DFT results

| Formula | Symmetry | Functional | Remark | Result |
|---|---|---|---|---|
| AlInScN3 | P3m1, no. 156 | DFT-PBEsol | - | hole effective mass (harmonic mean over directions) 0.684 m0; Hill shear modulus 127.2 GPa; Young's modulus E in the Hill approximation 318.4 GPa; C11 405.1 GPa; C12 134.3 GPa |
| GaAgZr | C2/m, no. 12 | DFT-PBEsol | without LO-TO splitting | top zone-centre optical mode 261 1/cm |